crystal & symmetry & case & method & remark & result & experiment \\
\hline
VWN2 & R-3m & at 20 GPa & PBEsol & doubtful & DOS within ~0.2 eV of E_F 0.690 states/eV per atom; avg. Fermi velocity v_F 3.996 10⁵ m/s & - \\
MgZn & Pm-3m & on the lattice of AgZn & AM05 & - & DOS within ~0.2 eV of E_F 0.293 states/eV per atom; avg. Fermi velocity v_F 12.62 10⁵ m/s & - \\
ZrWN2 & P-6m2, no. 187 & - & SCAN & - & DOS within ~0.2 eV of E_F 0.127 states/eV per atom & - \\
AuAg & P6_3/mmc, no. 194 & - & PBE+D3(BJ) & - & DOS within ~0.2 eV of E_F 0.273 states/eV per atom & - \\
Na6ZnSb2 & C2/m, no. 12 & - & r2SCAN+rVV10 & - & DOS within ~0.2 eV of E_F 0.255 states/eV per atom & - \\
NiGaZn2 & P4/mmm, no. 123 & +1% (001) biaxial strain & PBEsol & - & DOS within ~0.2 eV of E_F 0.390 states/eV per atom & - \\
ZrNb2N3 & I4/mmm & - & MS2 & - & DOS within ~0.2 eV of E_F 0.393 states/eV per atom & - \\
Re2SSeTe2 & P3m1, no. 156 & - & vdW-DF & - & DOS within ~0.2 eV of E_F 0.880 states/eV per atom & - \\
Hf2TaNbN4 & Pmm2, no. 25 & - & PBEsol & - & DOS within ~0.2 eV of E_F 0.292 states/eV per atom & - \\
Mn3Fe3Ga2 & Amm2, no. 38 & +1.5% (010) biaxial strain & PBEsol & - & DOS within ~0.2 eV of E_F 0.985 states/eV per atom; electron spin polarization in an energy window around E_F 30.80 %; largest local magnetic moment (spin contribution) 1.867 μB; total energy per atom referenced to zero strain 5.272 meV per atom; mean in-plane stress (negative in compression) 5.067 GPa & - \\
Ba2RuTaO6 & Fm-3m & - & PBE & - & DOS within ~0.2 eV of E_F 0.345 states/eV per atom; electron spin polarization in an energy window around E_F -82.79 %; largest local magnetic moment (spin contribution) 0.737 μB & - \\
PtSSe & P-6m2, no. 187 & at the lattice parameters of MoSSe & PBE+D3(BJ) & - & DOS within ~0.2 eV of E_F 0.717 states/eV per atom & - \\
face-centered cubic Rh & - & under 6 GPa pressure & PBEsol & - & DOS within ~0.2 eV of E_F 1.220 states/eV per atom; avg. Fermi velocity v_F 6.411 10⁵ m/s; melting temperature T_m 2423 K & Rh (fcc, Fm-3m) at ambient pressure: melting point = 2239 K \\
MnMoCN & P-6m2, no. 187 & sheared by +3.38% between the [0001] and [1-100] axes & PBE & - & DOS within ~0.2 eV of E_F 0.651 states/eV per atom; electron spin polarization in an energy window around E_F -9.88 %; largest local magnetic moment (spin contribution) 2.416 μB & - \\
BaSrHfNbO6 & F-43m & - & PBE & - & DOS within ~0.2 eV of E_F 0.232 states/eV per atom & - \\
β-NiGa & - & - & PBEsol & - & DOS within ~0.2 eV of E_F 0.435 states/eV per atom; avg. Fermi velocity v_F 6.902 10⁵ m/s & - \\
Ti2SiGe & Pmmm, no. 47 & sheared by +4.5% between the [010] and [001] axes & PBE+SOC & - & DOS within ~0.2 eV of E_F 0.540 states/eV per atom & - \\
tetragonal WSi2 & - & -1% (001) biaxial strain & PBE & - & DOS within ~0.2 eV of E_F 0.094 states/eV per atom; total energy per atom referenced to zero strain 4.710 meV per atom; mean in-plane stress (negative in compression) -5.287 GPa & - \\
VRu2NiSi4 & Pm, no. 6 & at the lattice parameters of HfRu2NiSi4 & PBEsol & doubtful: the average over energy may be far from the value at the Fermi level itself, and can even change the other way & DOS within ~0.2 eV of E_F 0.600 states/eV per atom & - \\
B2 RuAl & - & - & r2SCAN & - & DOS within ~0.2 eV of E_F 0.758 states/eV per atom; avg. Fermi velocity v_F 5.804 10⁵ m/s & - \\
epsilon-Ag3Sn & Pmmn, no. 59 & +0.8% (001) biaxial strain & PBEsol & doubtful: the k-mesh, or the interpolation on it, may be too coarse & DOS within ~0.2 eV of E_F 0.252 states/eV per atom & - \\
FeB-type HfSi & Pnma, no. 62 & ε_[100] = -2%, uniaxial & r2SCAN & - & DOS within ~0.2 eV of E_F 0.208 states/eV per atom; total energy per atom referenced to zero strain 4.339 meV per atom; applied uniaxial stress (σ > 0 for tension) -4.055 GPa & - \\
LiPbSn & P63/mmc & - & LDA & doubtful & DOS within ~0.2 eV of E_F 0.436 states/eV per atom & - \\
NaZn2Ge2 & I4/mmm, no. 139 & ε = +2% along [001], all other strain components zero & LDA & - & DOS within ~0.2 eV of E_F 0.184 states/eV per atom; total energy per atom referenced to zero strain 2.829 meV per atom; applied uniaxial stress (σ > 0 for tension) 2.777 GPa & - \\